the product complex of the gas-phase ligand exchange WF6 + In(CH3)3 → W(CH3)F5 + In(CH3)2F, singlet by ωB97X-D3(BJ) -> In-F distance (bond that the reaction forms) 2.19 Å, In-F Mayer bond order (bond that the reaction forms) 0.28
gas-phase formation of In(PH2)F2 and HF from InF3 and PH3 by protonolysis by ωB97X-D3(BJ) -> In-F distance (reacting bond in the first reactant) 1.92 Å, In-F Mayer bond order (reacting bond in the first reactant) 0.91, Hirshfeld charge on the In in the first reactant 0.99 e, H-P distance (reacting bond in the second reactant) 1.42 Å, H-P Mayer bond order (reacting bond in the second reactant) 0.98